We ran r²SCAN with semicore states on a Zn atom (bonded to 5 O at 1.91 to 2.34 Å) in amorphous InGaZnO₄ (a-InGaZnO₄) (melt-quench model no. 6, without defects) (remark: such values missed their lab check; a learned potential made the glass) and found that its ⁶⁷Zn NMR quadrupolar coupling parameter C_Q is 30.3 MHz.